## Na2ZnGe2S6 in Cc, monoclinic, on the r2SCAN structure
QSGW results
theoretical direct gap Eg^dir: 4.81 eV
lab value: band gap 3.25 eV

## Ba4Ru3O10 in Cmce
PBE0 results
theoretical direct gap Eg^dir: 2.40 eV